DFT results

Mg<sub>3</sub>Au<sub>4</sub>Al<sub>2</sub> (C2/m, #12) by r2SCAN => theoretical band gap including spin-orbit coupling 0.00 eV
ScHf2Te4 (C2/m) by r2SCAN+rVV10 => absorption cross section per unit volume of a small sphere in water from 400 to 700 nm 11 μm²/μm³, absorption cross section per unit volume of a small sphere in water from 700 to 1350 nm 9.0 μm²/μm³
AuInSe<sub>2</sub> (P-1, #2) by r2SCAN with spin–orbit coupling => valence-band spin splitting Δ<sub>v</sub> 0.00 meV, linear spin-splitting coefficient for holes 0.00 eV Å, spin-orbit-induced spin splitting in the conduction band 0.00 meV, CB spin-splitting coefficient α 0.00 eV Å
TlGaHfBr<sub>6</sub> (P-31c, #163) by r2SCAN+rVV10 => E_above_hull 67 meV/atom, E<sub>coh</sub> 3.52 eV atom⁻¹, theoretical density 4.96 g/cc, spin-orbit-corrected formation energy per atom -1.167 eV atom⁻¹
C<sub>16</sub>H<sub>12</sub>CoO<sub>6</sub> (P2<sub>1</sub>/c, #14) by r2SCAN+rVV10 shifted to the HSE06 gap => n(589 nm) at 13° from c 1.67, index of refraction along b at a wavelength of 589 nm 1.76, refractive index at 589 nm for light polarized at 19° to a 2.04
Ca<sub>2</sub>MnVO<sub>7</sub> (Cm, #8) by r2SCAN+U => d<sub>NN</sub>(Mn–O) 1.66 angstrom, d<sub>NN</sub>(V–O) 1.69 angstrom, d<sub>NN</sub>(Ca–O) 2.33 angstrom
Sr<sub>4</sub>ZrTi<sub>3</sub>O<sub>12</sub> (Pmmm, #47) by r2SCAN with spin–orbit coupling => valence-band spin splitting Δ<sub>v</sub> 0.00 meV, linear spin-splitting coefficient for holes 0.00 eV Å, spin-orbit-induced spin splitting in the conduction band 0.00 meV, CB spin-splitting coefficient α 0.00 eV Å
Fr<sub>3</sub>AuI<sub>6</sub> (Immm, #71) by r2SCAN+rVV10 => mean net atomic charge of Fr from Bader analysis 0.82 e, mean net atomic charge of Au from Bader analysis 0.09 e, mean net atomic charge of I from Bader analysis -0.43 e
Y<sub>5</sub>AgZn<sub>2</sub> (I4/mcm, #140) by r2SCAN => mean net atomic charge of Y from Bader analysis 1.27 e, mean net atomic charge of Ag from Bader analysis -2.59 e, mean net atomic charge of Zn from Bader analysis -1.88 e
K<sub>3</sub>PbIn<sub>3</sub>Br<sub>8</sub> (R-3m, #166) by r2SCAN+rVV10 shifted to the HSE06 gap => threshold energy for direct absorption of 1 per micrometer 3.69 eV, theoretical absorption onset relative to the band gap 0.36 eV, threshold energy for direct absorption of 10 per micrometer 4.15 eV, direct optical absorption coefficient α at λ = 589 nm 0.00 per μm, ideal solar conversion efficiency of a 0.5 micron thick PV cell without phonon-assisted absorption 0.8 %
SrGaSnH (P3m1) by r2SCAN => electron DOS mass m<sub>de</sub> 1.9 m0, conduction band effective density of states N<sub>c</sub> at room temperature 6.5e+19 cm⁻³, energy distance from the lowest conduction band to the next 0.67 eV, effective mass of holes 0.18 m0, DOS effective mass m*<sub>DOS</sub> (holes) 0.37 m0, VB effective density of states at room temperature 5.6e+18 cm⁻³
Y<sub>2</sub>Sc<sub>3</sub>Se<sub>6</sub> (C2/m, #12) by r2SCAN => average volume per atom 23.5 Å³/atom
InGaSn<sub>5</sub> (P4/mmm, #123) by r2SCAN => ρλ product along the least favorable axis 11.0 ×10⁻¹⁶ Ω m²
Fr<sub>4</sub>TiSe<sub>4</sub> (I-42m, #121) by r2SCAN+rVV10 => average volume per atom 42.2 Å³/atom
PbB<sub>4</sub>O<sub>7</sub> (Pmn2<sub>1</sub>, #31) by r2SCAN => Pugh's ratio B/G 1.24, longitudinal sound velocity 7.51 km s⁻¹, S-wave velocity V<sub>S</sub> 4.68 km s⁻¹, Debye sound velocity v<sub>D</sub> 5.16 km s⁻¹, T<sub>D</sub> 750 K, minimum lattice thermal conductivity 2.2 W m-1 K-1
Mg<sub>2</sub>VGa<sub>3</sub> (Cmcm, #63) by r2SCAN => V 3d partial density of states at the Fermi level per eV per V atom 0.99, Ga 4s partial density of states at the Fermi level per eV per Ga atom 0.055, Ga 4p partial density of states at the Fermi level per eV per Ga atom 0.29
Au<sub>4</sub>InSb<sub>2</sub> (P-1, #2) by r2SCAN => average volume per atom 22.9 Å³/atom
La<sub>2</sub>Al (Pnma, #62) by r2SCAN => Im ε<sub>inter</sub> at ħω = 0.5 eV 59, Im ε<sub>inter</sub> at ħω = 0.75 eV 47, Im ε<sub>inter</sub> at ħω = 1 eV 50, Im ε<sub>inter</sub> at ħω = 1.25 eV 38, Im ε<sub>inter</sub> at ħω = 1.5 eV 34, Im ε<sub>inter</sub> at ħω = 2 eV 26
Sc5Rh (C2/m) by r2SCAN => B<sub>0</sub> 68 GPa
Sc<sub>6</sub>Pd<sub>5</sub>Sb (Cmmm, #65) by r2SCAN => real part of the dielectric constant at a wavelength of 633 nm -2.6, imaginary part of the dielectric constant at a wavelength of 633 nm 8.4
Cs<sub>2</sub>TlSc<sub>3</sub>F<sub>12</sub> (R-3m, #166) by r2SCAN => electron effective mass 5.50 m0
BaGeV<sub>2</sub>O<sub>8</sub> (P-3, #147) by r2SCAN => r2SCAN band gap without spin-orbit coupling 3.62 eV
Sc<sub>2</sub>Zn<sub>2</sub>Sn (P4/mbm, #127) by r2SCAN (remark: metallic, and in good metals electrons carry most of the heat) => Pugh's ratio B/G 1.51, longitudinal sound velocity 5.22 km s⁻¹, S-wave velocity V<sub>S</sub> 3.09 km s⁻¹, Debye sound velocity v<sub>D</sub> 3.43 km s⁻¹, T<sub>D</sub> 379 K, minimum lattice thermal conductivity 0.88 W m-1 K-1
MgNiCo<sub>5</sub>O<sub>12</sub> (P1, #1) by r2SCAN+U+rVV10 => nickel 3d occupation number per atom 8.0, occupied Ni 3d band center relative to the valence band maximum -3.80 eV, cobalt 3d occupation number per atom 7.0, occupied Co 3d band center relative to the valence band maximum -2.87 eV, oxygen 2p occupation number per atom 4.9, occupied O 2p band center relative to the valence band maximum -3.22 eV